| Crystal | Space group | Theory | Remark | DOS spin polarization near E<sub>F</sub> [%] |
|---|---|---|---|---|
| F<sub>5</sub>OTi<sub>2</sub> | Imm2, orthorhombic | HISS | doubtful: the cell's symmetry or starting geometry may have kept it from a lower structure | 100 |